Calculated properties

Within r2SCAN, an O atom (bonded to 2 In and 1 Zn; to 2 In and 2 Zn without the defect; 2.68 Å from the defect) at an O vacancy (charge 0; the missing O was bonded to 1 In and 3 Zn; nearest metals In at 1.7 Å, Zn at 1.7 Å, Zn at 1.7 Å, Zn at 2.6 Å and Zn at 3.3 Å) in amorphous In-Zn-O with In:Zn = 1:1 (remark: not checked against measurements; a learned potential made the glass; with the core hole its sign may differ) is found to have an initial-state chemical shift of the O 1s binding energy from its mean in the defect-free film of -0.40 eV and an initial-state ΔBE(O 1s) vs. the same atom without the defect of -0.40 eV.
Within HSE06 on r2SCAN+rVV10 geometries, GaN in the NaCl (B1) structure containing 16.7% scandium on the metal sites (stress-free, Ga40Sc8N48 SQS supercell, one configuration) (remark: the same calculation in r2SCAN+rVV10 missed its lab check) is found to have a total energy difference with respect to the wurtzite phase of 675.5 meV per formula unit.
Within RPBE//PBE0-D3(BJ), the gas-phase reaction MoOBr4 → MoBr4 + O (remark: not checked against measurements) is found to have a molar enthalpy of reaction at 298 K of 488.4 kJ/mol.
Within r2SCAN ΔSCF on r2SCAN+rVV10 geometries, a C atom (in C3H9AlNO; bonded to 3 H and C; one of 2 alike) of the adsorbed product of the step N-AlMe(OiPr)* + NH3 → N-Al(NH2)(OiPr)* + CH4 (earlier: AlMe2(OiPr) monomer binds at N-H and loses Me as CH4) on β-Si3N4(0001) with 6.0 NH2 and 6.0 NH per nm² (coverage 0.67 per nm²) (remark: its lab check passed, but had no case like this; the product may have lower forms) is found to have a binding energy Eb of the carbon 1s level with respect to the vacuum level of the surface without adsorbates (calibrated to one measured line) of 288.78 eV.
the gas-phase reaction SiI3OCH(CH3)2 → CH3CHCH2 + SiI3OH was studied in transition-state theory on r2SCAN-D4//PBE0-D3(BJ) with Lindemann falloff (remark: the same calculation in ωB97M-V missed its lab check on main-group rates), where its lg(k/s⁻¹) at 300 °C in 100 Pa of N2 equals -3.9.
Within r2SCAN+rVV10, the 180° domain boundary on (11-20) in wurtzite CdSe (armchair polarity inversion boundary) (remark: not checked against measurements; small changes of the gap are unreliable) is found to have a calculated VBM–CBM gap (of a single domain, on the supercell's k-mesh) of 1.09 eV, a calculated VBM–CBM gap (with the walls, on the supercell's k-mesh) of 1.12 eV, a valence band edge relative to the single-domain value of 0.01 eV and a change in conduction band minimum from the single-domain value of 0.04 eV.
Within r2SCAN+rVV10, a free-standing Hf0.5Zr0.5O2 slab (parent phase: antipolar orthorhombic Pbca, orientation: (201), cation layers: 7) (orientation given in the axes of a 10.0 × 5.2 × 5.1 Å cell, Hf planes alternating with Zr planes, both faces clean) (remark: not checked against measurements) is found to have a cation Bader charge averaged over cation layer 1 (layer 1 at the face with the higher vacuum level) of 2.59 e, a cation Bader charge averaged over cation layer 2 (layer 1 at the face with the higher vacuum level) of 2.65 e, a cation Bader charge averaged over cation layer 3 (layer 1 at the face with the higher vacuum level) of 2.67 e, a cation Bader charge averaged over cation layer 4 (layer 1 at the face with the higher vacuum level) of 2.67 e, a cation Bader charge averaged over cation layer 5 (layer 1 at the face with the higher vacuum level) of 2.66 e and a cation Bader charge averaged over cation layer 6 (layer 1 at the face with the higher vacuum level) of 2.66 e.
the reaction Rh(acac)(cod)* → Rh(CH3C(O)CHC(CH2)O)(cod)* + H* on Rh(111) precovered with 1.3 acac per nm² (1.57 nm² cell, acac: acetylacetonate, cod: 1,5-cyclooctadiene) was studied in rev-vdW-DF2 (remark: this method missed its lab check on clean surfaces' barriers), where its forward barrier Ea,fwd, referenced to the adsorbed reactant equals 0.48 eV and its ΔETS relative to the clean surface (gas-phase reference for both) equals 0.36 eV.